r2SCAN+rVV10 gives orthorhombic La3SbSe2 (Immm) an energy width ΔE of the hyperbolic window of 0.00 eV and an average imaginary part of the interband relative permittivity (800–2500 nm) of 1.9.

r2SCAN predicts that filled skutterudite LaOs4Sb12 has a N_5d(EF) of La in states/(eV·La atom) of 0.15, a N_4f(EF) of La in states/(eV·La atom) of 0.19, a N_5d(EF) of Os in states/(eV·Os atom) of 0.85, a N_5s(EF) of Sb in states/(eV·Sb atom) of 0.012 and a N_5p(EF) of Sb in states/(eV·Sb atom) of 0.46.

r2SCAN predicts that monoclinic Zr6C3O2 (C2/m) has a resistivity–mean free path product along the worst axis of 28.7 ×10⁻¹⁶ Ω m².

r2SCAN gives tetragonal Ga3Bi (P4mm) a ΔEf of 0.15 eV per atom.